Relaxed structures from a DFT study of Co(CH3N(CH2)CH2CH2N(CH3)CH3)Cl2 adsorbed on Co/Si-terminated CoSi2(110)

They can include metastable forms and reference structures, such as a clean host or a free molecule. Learned potentials proposed many of the starting structures, and made any amorphous part.

A slab (C6Cl2Co41H15N2Si80), relaxed in rev-vdW-DF2 with the first 72 atoms held:
146
Lattice="13.1029 0 0 -4.3676 12.3535 0 0 0 27.5" pbc="T T F"
Co 0 0 6
Co 6.551 0 6
Si 2.184 0.772 6
Si 8.735 0.772 6
Si 0 2.316 6
Si 6.551 2.316 6
Co 2.184 3.088 6
Co 8.735 3.088 6
Si 4.368 3.861 6
Si 10.919 3.861 6
Si 2.184 5.405 6
Si 8.735 5.405 6
Co -2.184 6.177 6
Co 4.368 6.177 6
Si 0 6.949 6
Si 6.551 6.949 6
Si -2.184 8.493 6
Si 4.368 8.493 6
Co 0 9.265 6
Co 6.552 9.265 6
Si 2.184 10.037 6
Si 8.735 10.037 6
Si 0 11.581 6
Si 6.551 11.581 6
Co 3.276 0 7.891
Co 9.827 0 7.891
Si 5.46 0.772 7.891
Si 12.011 0.772 7.891
Si 3.276 2.316 7.891
Si 9.827 2.316 7.891
Co -1.092 3.088 7.891
Co 5.459 3.088 7.891
Si 1.092 3.861 7.891
Si 7.643 3.861 7.891
Si -1.092 5.405 7.891
Si 5.46 5.405 7.891
Co 1.092 6.177 7.891
Co 7.643 6.177 7.891
Si 3.276 6.949 7.891
Si 9.827 6.949 7.891
Si 1.092 8.493 7.891
Si 7.643 8.493 7.891
Co -3.276 9.265 7.891
Co 3.276 9.265 7.891
Si -1.092 10.037 7.891
Si 5.46 10.037 7.891
Si -3.276 11.581 7.891
Si 3.276 11.581 7.891
Co 0 0 9.783
Co 6.551 0 9.783
Si 2.184 0.772 9.783
Si 8.735 0.772 9.783
Si 0 2.316 9.783
Si 6.551 2.316 9.783
Co 2.184 3.088 9.783
Co 8.735 3.088 9.783
Si 4.368 3.861 9.783
Si 10.919 3.861 9.783
Si 2.184 5.405 9.783
Si 8.735 5.405 9.783
Co -2.184 6.177 9.783
Co 4.368 6.177 9.783
Si 0 6.949 9.783
Si 6.551 6.949 9.783
Si -2.184 8.493 9.783
Si 4.368 8.493 9.783
Co 0 9.265 9.783
Co 6.552 9.265 9.783
Si 2.184 10.037 9.783
Si 8.735 10.037 9.783
Si 0 11.581 9.783
Si 6.551 11.581 9.783
Si 11.99 0.799 11.638
Co 5.429 3.132 11.604
Co 11.963 3.097 11.631
Si 1.027 3.875 11.624
Co 7.674 6.137 11.601
Si 1.132 8.515 11.635
Co 3.287 9.304 11.618
Co 5.487 12.295 11.613
Si 5.477 0.831 11.692
Si 3.25 2.346 11.723
Si 9.784 2.264 11.681
Si 7.636 3.814 11.689
Si -1.136 5.413 11.746
Si 5.451 5.454 11.701
Co 1.083 6.184 11.657
Si 9.844 6.866 11.742
Si 3.297 6.976 11.701
Si 7.601 8.443 11.723
Si 5.498 9.974 11.745
Si -1.062 10.054 11.675
Si -3.254 11.604 11.681
Si 3.286 11.62 11.677
Co 3.3 0.003 11.79
Co 9.809 9.238 11.771
Si -2.056 8.45 13.411
Co 12.995 0.017 13.465
Co 6.688 0.201 13.539
Si 2.051 0.906 13.525
Co 2.105 3.292 13.452
Si 10.818 3.712 13.539
Si 4.353 3.982 13.521
Co 0.109 9.259 13.499
Si 8.601 10.13 13.464
Si 2.251 10.182 13.54
Si 8.942 0.627 13.62
Si -0.019 2.354 13.606
Si 6.331 2.486 13.618
Co 8.609 2.898 13.572
Si 8.655 5.249 13.558
Si 2.273 5.558 13.639
Co 4.446 6.346 13.6
Si 6.691 6.737 13.574
Si 0.166 6.913 13.583
Si 4.218 8.641 13.598
Si 6.474 11.501 13.613
Si 0.182 11.568 13.568
Co 10.872 6.067 13.709
Co 6.463 9.072 13.672
H 3.739 1.699 15.124
H -1.941 10.395 15.14
C 2.999 0.889 15.22
Co -1.097 7.684 15.183
Cl 8.21 9.128 15.429
N -0.604 11.992 15.524
H 1.248 9.56 15.933
H 5.47 0.745 16.049
Cl 10.73 6.087 16.002
C -1.578 10.953 16.017
H 2.336 1.139 16.067
H -2.442 11.509 16.418
C 0.466 12.321 16.496
H 1.503 7.957 16.628
H 1.087 11.446 16.707
C 1.003 8.921 16.788
N -0.463 8.7 16.856
C -1.218 9.967 17.129
H 4.392 0.352 17.431
H -2.203 9.633 17.489
H 1.368 9.371 17.732
H -0.15 6.887 17.914
H -0.73 10.482 17.98
C -0.686 7.833 18.052
H -1.754 7.621 18.166
H -0.306 8.341 18.957

A slab (C6Cl2Co41H15N2Si80, net moment 1.9 μB), relaxed in rev-vdW-DF2 with the first 72 atoms held:
146
Lattice="13.1029 0 0 -4.3676 12.3535 0 0 0 27.5" pbc="T T F"
Co 0 0 6
Co 6.551 0 6
Si 2.184 0.772 6
Si 8.735 0.772 6
Si 0 2.316 6
Si 6.551 2.316 6
Co 2.184 3.088 6
Co 8.735 3.088 6
Si 4.368 3.861 6
Si 10.919 3.861 6
Si 2.184 5.405 6
Si 8.735 5.405 6
Co -2.184 6.177 6
Co 4.368 6.177 6
Si 0 6.949 6
Si 6.551 6.949 6
Si -2.184 8.493 6
Si 4.368 8.493 6
Co 0 9.265 6
Co 6.552 9.265 6
Si 2.184 10.037 6
Si 8.735 10.037 6
Si 0 11.581 6
Si 6.551 11.581 6
Co 3.276 0 7.891
Co 9.827 0 7.891
Si 5.46 0.772 7.891
Si 12.011 0.772 7.891
Si 3.276 2.316 7.891
Si 9.827 2.316 7.891
Co -1.092 3.088 7.891
Co 5.459 3.088 7.891
Si 1.092 3.861 7.891
Si 7.643 3.861 7.891
Si -1.092 5.405 7.891
Si 5.46 5.405 7.891
Co 1.092 6.177 7.891
Co 7.643 6.177 7.891
Si 3.276 6.949 7.891
Si 9.827 6.949 7.891
Si 1.092 8.493 7.891
Si 7.643 8.493 7.891
Co -3.276 9.265 7.891
Co 3.276 9.265 7.891
Si -1.092 10.037 7.891
Si 5.46 10.037 7.891
Si -3.276 11.581 7.891
Si 3.276 11.581 7.891
Co 0 0 9.783
Co 6.551 0 9.783
Si 2.184 0.772 9.783
Si 8.735 0.772 9.783
Si 0 2.316 9.783
Si 6.551 2.316 9.783
Co 2.184 3.088 9.783
Co 8.735 3.088 9.783
Si 4.368 3.861 9.783
Si 10.919 3.861 9.783
Si 2.184 5.405 9.783
Si 8.735 5.405 9.783
Co -2.184 6.177 9.783
Co 4.368 6.177 9.783
Si 0 6.949 9.783
Si 6.551 6.949 9.783
Si -2.184 8.493 9.783
Si 4.368 8.493 9.783
Co 0 9.265 9.783
Co 6.552 9.265 9.783
Si 2.184 10.037 9.783
Si 8.735 10.037 9.783
Si 0 11.581 9.783
Si 6.551 11.581 9.783
Co 9.79 0.033 11.606
Co -1.078 3.064 11.627
Si 1.071 3.872 11.644
Co 1.084 6.192 11.629
Co 7.64 6.207 11.621
Co -3.24 9.223 11.613
Si 5.469 0.756 11.74
Si 11.974 0.754 11.664
Si 3.265 2.306 11.685
Si 9.813 2.352 11.701
Co 5.468 3.073 11.674
Si 7.664 3.891 11.691
Si -1.119 5.375 11.687
Si 5.471 5.426 11.677
Si 3.276 6.947 11.687
Si 9.848 6.911 11.71
Si 1.088 8.487 11.68
Si 7.658 8.524 11.69
Co 3.3 9.29 11.716
Si -1.076 9.969 11.716
Si 5.501 10.092 11.671
Si -3.313 11.539 11.717
Si 3.266 11.662 11.704
Co -1.126 12.338 11.779
Si 4.25 3.957 13.426
Si 2.164 10.118 13.403
Si 6.615 2.365 13.521
Co 2.091 3.096 13.462
Co 4.409 6.242 13.534
Si -0.05 6.811 13.514
Si 4.579 8.511 13.457
Si -0.012 11.491 13.477
Co 8.483 12.149 13.514
Si 1.974 0.742 13.631
Si 8.748 0.841 13.552
Si -0.096 2.181 13.596
Co 8.756 3.167 13.58
Si 11.005 3.763 13.568
Si 2.192 5.426 13.567
Si 8.644 5.483 13.572
Co 10.888 6.085 13.589
Si 6.626 7.03 13.573
Si -2.193 8.446 13.567
Co 0.021 9.15 13.636
Co 6.666 9.453 13.564
Si 8.926 9.885 13.6
Si 6.255 11.718 13.687
Co 2.168 12.344 13.735
H 4.202 1.885 15.105
Cl 1.754 8.976 15.337
C 2.141 0.187 15.504
H -2.546 11.489 15.526
Co 0.384 11.143 15.632
H 1.364 0.786 16.026
Cl 2.368 12.237 16.058
C 3.95 1.676 16.151
N 3.426 0.305 16.255
H 3.19 2.409 16.485
H -1.674 8.675 16.511
H 4.863 1.777 16.751
H -0.072 8.031 16.948
C -0.882 8.694 17.272
N -0.379 10.075 17.431
H -2.401 10.63 17.389
C 3.185 0.028 17.698
C -1.488 10.921 17.928
H 1.551 9.448 18.023
H 2.351 0.656 18.065
H 4.093 0.327 18.243
H -1.286 8.32 18.232
C 0.733 10.067 18.408
H 1.12 11.082 18.56
H -1.669 10.731 19.004
H 0.389 9.655 19.376

A slab (C6Cl2Co41H15N2Si80, net moment 0.5 μB), relaxed in rev-vdW-DF2 with the first 72 atoms held:
146
Lattice="13.1029 0 0 -4.3676 12.3535 0 0 0 27.5" pbc="T T F"
Co 0 0 6
Co 6.551 0 6
Si 2.184 0.772 6
Si 8.735 0.772 6
Si 0 2.316 6
Si 6.551 2.316 6
Co 2.184 3.088 6
Co 8.735 3.088 6
Si 4.368 3.861 6
Si 10.919 3.861 6
Si 2.184 5.405 6
Si 8.735 5.405 6
Co -2.184 6.177 6
Co 4.368 6.177 6
Si 0 6.949 6
Si 6.551 6.949 6
Si -2.184 8.493 6
Si 4.368 8.493 6
Co 0 9.265 6
Co 6.552 9.265 6
Si 2.184 10.037 6
Si 8.735 10.037 6
Si 0 11.581 6
Si 6.551 11.581 6
Co 3.276 0 7.891
Co 9.827 0 7.891
Si 5.46 0.772 7.891
Si 12.011 0.772 7.891
Si 3.276 2.316 7.891
Si 9.827 2.316 7.891
Co -1.092 3.088 7.891
Co 5.459 3.088 7.891
Si 1.092 3.861 7.891
Si 7.643 3.861 7.891
Si -1.092 5.405 7.891
Si 5.46 5.405 7.891
Co 1.092 6.177 7.891
Co 7.643 6.177 7.891
Si 3.276 6.949 7.891
Si 9.827 6.949 7.891
Si 1.092 8.493 7.891
Si 7.643 8.493 7.891
Co -3.276 9.265 7.891
Co 3.276 9.265 7.891
Si -1.092 10.037 7.891
Si 5.46 10.037 7.891
Si -3.276 11.581 7.891
Si 3.276 11.581 7.891
Co 0 0 9.783
Co 6.551 0 9.783
Si 2.184 0.772 9.783
Si 8.735 0.772 9.783
Si 0 2.316 9.783
Si 6.551 2.316 9.783
Co 2.184 3.088 9.783
Co 8.735 3.088 9.783
Si 4.368 3.861 9.783
Si 10.919 3.861 9.783
Si 2.184 5.405 9.783
Si 8.735 5.405 9.783
Co -2.184 6.177 9.783
Co 4.368 6.177 9.783
Si 0 6.949 9.783
Si 6.551 6.949 9.783
Si -2.184 8.493 9.783
Si 4.368 8.493 9.783
Co 0 9.265 9.783
Co 6.552 9.265 9.783
Si 2.184 10.037 9.783
Si 8.735 10.037 9.783
Si 0 11.581 9.783
Si 6.551 11.581 9.783
Co 9.822 0.014 11.626
Co -1.048 3.103 11.624
Co 1.083 6.171 11.626
Co 7.651 6.183 11.632
Co -3.269 9.242 11.626
Si 3.299 11.588 11.644
Co -1.132 12.336 11.645
Si 5.431 0.755 11.682
Si 12.004 0.781 11.668
Si 3.251 2.307 11.706
Si 9.853 2.33 11.683
Co 5.471 3.08 11.736
Si 7.675 3.874 11.688
Si -1.107 5.415 11.706
Si 5.474 5.427 11.665
Si 3.264 6.921 11.674
Si 9.846 6.928 11.704
Si 7.635 8.498 11.691
Co 3.248 9.259 11.706
Si 5.475 10.047 11.672
Si -3.319 11.551 11.677
Si 1.15 3.835 11.768
Si 1.029 8.517 11.796
Si -1.076 10.019 11.77
Si 4.314 3.939 13.424
Si 4.476 8.437 13.395
Si 2.054 0.681 13.507
Si 6.68 2.263 13.528
Co 8.808 3.114 13.535
Si 8.733 5.417 13.54
Co 4.374 6.171 13.547
Si -2.255 8.491 13.546
Si 8.74 10.02 13.506
Si 6.468 11.585 13.545
Co 2.217 12.303 13.452
Co 8.644 12.331 13.53
Si 8.748 0.765 13.588
Si -0.065 2.302 13.563
Si 11.012 3.845 13.573
Si 2.144 5.461 13.579
Co -2.181 6.176 13.591
Si 0.018 6.883 13.556
Si 6.576 6.913 13.554
Co 6.561 9.268 13.569
Si 2.197 10.037 13.578
Si -0.042 11.688 13.617
Co 2.251 3.041 13.711
Co -0.105 9.276 13.755
Co 3.466 0.929 15.119
H 2.169 8.054 15.137
C 2.128 9.14 15.303
Cl 5.755 2.173 15.602
H -1.771 10.301 15.621
H 1.379 11.514 15.803
N 0.78 9.495 15.851
Cl 2.474 2.874 15.951
H 2.933 9.413 16.016
H -3.149 11.362 15.992
H 0.33 7.489 16.316
C -2.221 10.936 16.393
C 0.998 10.796 16.547
C 0.316 8.469 16.808
N -1.295 12.034 16.754
H -0.713 8.681 17.124
H -2.456 10.331 17.29
H 1.834 10.626 17.259
H 1.443 0.85 17.442
C -0.076 11.456 17.391
H 0.977 8.439 17.696
C 2.39 0.459 17.826
H 0.444 12.295 17.88
H 3.021 1.298 18.143
H -0.412 10.776 18.199
H -2.174 12.15 18.689

A slab (C6Cl2Co41H15N2Si80), relaxed in rev-vdW-DF2 with the first 72 atoms held:
146
Lattice="13.1029 0 0 -4.3676 12.3535 0 0 0 27.5" pbc="T T F"
Co 0 0 6
Co 6.551 0 6
Si 2.184 0.772 6
Si 8.735 0.772 6
Si 0 2.316 6
Si 6.551 2.316 6
Co 2.184 3.088 6
Co 8.735 3.088 6
Si 4.368 3.861 6
Si 10.919 3.861 6
Si 2.184 5.405 6
Si 8.735 5.405 6
Co -2.184 6.177 6
Co 4.368 6.177 6
Si 0 6.949 6
Si 6.551 6.949 6
Si -2.184 8.493 6
Si 4.368 8.493 6
Co 0 9.265 6
Co 6.552 9.265 6
Si 2.184 10.037 6
Si 8.735 10.037 6
Si 0 11.581 6
Si 6.551 11.581 6
Co 3.276 0 7.891
Co 9.827 0 7.891
Si 5.46 0.772 7.891
Si 12.011 0.772 7.891
Si 3.276 2.316 7.891
Si 9.827 2.316 7.891
Co -1.092 3.088 7.891
Co 5.459 3.088 7.891
Si 1.092 3.861 7.891
Si 7.643 3.861 7.891
Si -1.092 5.405 7.891
Si 5.46 5.405 7.891
Co 1.092 6.177 7.891
Co 7.643 6.177 7.891
Si 3.276 6.949 7.891
Si 9.827 6.949 7.891
Si 1.092 8.493 7.891
Si 7.643 8.493 7.891
Co -3.276 9.265 7.891
Co 3.276 9.265 7.891
Si -1.092 10.037 7.891
Si 5.46 10.037 7.891
Si -3.276 11.581 7.891
Si 3.276 11.581 7.891
Co 0 0 9.783
Co 6.551 0 9.783
Si 2.184 0.772 9.783
Si 8.735 0.772 9.783
Si 0 2.316 9.783
Si 6.551 2.316 9.783
Co 2.184 3.088 9.783
Co 8.735 3.088 9.783
Si 4.368 3.861 9.783
Si 10.919 3.861 9.783
Si 2.184 5.405 9.783
Si 8.735 5.405 9.783
Co -2.184 6.177 9.783
Co 4.368 6.177 9.783
Si 0 6.949 9.783
Si 6.551 6.949 9.783
Si -2.184 8.493 9.783
Si 4.368 8.493 9.783
Co 0 9.265 9.783
Co 6.552 9.265 9.783
Si 2.184 10.037 9.783
Si 8.735 10.037 9.783
Si 0 11.581 9.783
Si 6.551 11.581 9.783
Si 9.836 2.276 11.624
Co 11.975 3.128 11.61
Si 1.055 3.833 11.629
Co 1.12 6.151 11.611
Co 9.799 9.326 11.615
Co -1.064 12.297 11.602
Co 5.48 12.331 11.624
Si 5.469 0.744 11.705
Si 12.031 0.813 11.668
Si 3.259 2.248 11.691
Si 7.639 3.867 11.684
Si 5.395 5.397 11.739
Si -1.084 5.455 11.697
Co 7.619 6.218 11.74
Si 3.277 6.906 11.688
Si 9.86 7.031 11.674
Si 1.061 8.458 11.704
Si 7.628 8.591 11.739
Co 3.267 9.244 11.676
Si -1.086 9.985 11.715
Si 5.493 10.037 11.729
Si -3.279 11.63 11.695
Si 3.296 11.579 11.673
Co 5.447 3.091 11.802
Co 8.894 3.114 13.442
Si 8.975 5.402 13.383
Si 6.466 7.024 13.423
Si 6.733 2.253 13.533
Co 1.919 2.835 13.48
Si 2.019 5.167 13.542
Si 4.299 8.603 13.547
Si 6.624 11.752 13.542
Co 2.209 12.27 13.518
Co 0.086 0.205 13.574
Si 2.354 0.572 13.597
Si 8.769 0.766 13.608
Si 4.111 3.767 13.553
Si 11.017 4.014 13.62
Co 4.208 6.151 13.646
Co -2.059 6.382 13.565
Si 0.209 6.792 13.642
Si -2.375 8.672 13.62
Co -0.091 9.091 13.602
Si 2.072 9.969 13.576
Si 8.782 10.181 13.576
Si -0.001 11.498 13.565
Si -0.301 2.458 13.671
Co 6.558 9.38 13.722
H 6.418 4.901 14.792
H 4.266 1.961 15.238
Co 5.43 7.64 15.229
C 4.626 3.001 15.259
N 6.104 2.939 15.422
H 7.799 4.142 15.628
C 6.706 4.281 15.657
H 8.404 6.326 15.826
Cl 3.587 6.499 15.82
Cl 6.22 9.587 15.991
H 4.142 3.512 16.107
H 6.139 0.973 16.191
H 7.601 1.942 16.542
C 6.504 1.97 16.474
C 8.002 6.728 16.766
H 8.177 7.811 16.769
C 6.272 5.012 16.925
N 6.549 6.474 16.867
H 5.191 4.907 17.086
H 6.07 2.261 17.443
H 8.542 6.263 17.614
H 6.792 4.595 17.811
C 6.062 7.05 18.141
H 4.977 6.906 18.218
H 6.286 8.122 18.164
H 6.558 6.558 18.999
